DFT results

formula & space group & functional & remark & energy of formation [eV/atom] \\
\hline
AlPtLu & Pnma & rMS-RPBEl & doubtful: it includes the strain energy of another functional's geometry & -1.18 \\
Ba4SiCl4 & C2/m & WC & doubtful: it includes the strain energy of another functional's geometry & -1.83 \\
AgY5Se2S2 & C2/m & r2SCAN meta-GGA & - & -1.77 \\
MgZnTe2 & Pna21 & OFR2 & doubtful: it includes the strain energy of another functional's geometry & -0.69 \\
VZn2O4 & C2/m & DFT (PBEsol) & - & -1.77 \\
Na5GaGe2 & P21/m & PET-OMat-S (machine-learned potential) & - & -0.14 \\
MoCr5V & P2_1/m & BEEF-vdW & - & 0.01 \\
In5PdY3 & P-62m & OFR2 & doubtful: it includes the strain energy of another functional's geometry & -0.69 \\
ZnHgMg2Se4 & I-42m & r2SCAN meta-GGA & doubtful: it includes the strain energy of another functional's geometry & -1.00 \\
HgCa2I4 & R-3m & DFT-LDA & doubtful: it includes the strain energy of another functional's geometry & -1.62 \\
Zn2Hg3CdS6 & P3m1 & mBEEF & doubtful: it includes the strain energy of another functional's geometry & -0.47 \\
AlInSe2 & Pnma & DFT-LDA & doubtful: it includes the strain energy of another functional's geometry & -0.61 \\